Computed values

Within the static χ⁽²⁾, static, by perturbation theory, kalicinite (potassium bicarbonate) is found to have a largest zero-frequency second-harmonic coefficient d for co-polarized fields of 0.00 pm/V and a powder average of the second-order non-linear coefficient d at zero frequency of 0.00 pm/V.
cubic zinc indium sulfide (Fd-3m) was studied in hybrid DFT (HSE06), where its theoretical VBM–CBM gap equals 2.4 eV. Experiment gives it a band gap of 2.4 eV (spinel, 80 K, photoluminescence and resonant Raman).
RbTaB$_{2}$O$_{6}$ (Cm) was studied in DFT (r2SCAN), where its shear modulus equals 29 GPa and its elastic modulus equals 78 GPa.
Within hybrid DFT (HSE06), YbBr2 (Pnnm) is found to have a theoretical VBM–CBM gap of 3.2 eV.
In$_{2}$SeS (C2) was studied in r²SCAN+rVV10, where its crystallographic density D$_{x}$ equals 5.89 g/cc, its formation energy with respect to competing phases equals 26 meV atom⁻¹ and its cohesive energy per atom equals 3.42 eV per atom.
CoAsS (cobalt sulfarsenide) (Pmn2$_{1}$) was studied in DFT (r2SCAN), where its net magnetization equals 0.0 μ_B/atom.
MgIn$_{2}$Se$_{4}$ (magnesium indium selenide) (Fd-3m) was studied in r²SCAN+rVV10, where its min ω$_{opt}$(Γ) equals 42 cm⁻¹ and its highest Γ-point phonon frequency including LO–TO splitting equals 296 cm⁻¹.
Within r²SCAN+rVV10, RbTaCl$_{6}$ (F-43m) is found to have an average volume per atom of 30 Å³ per atom.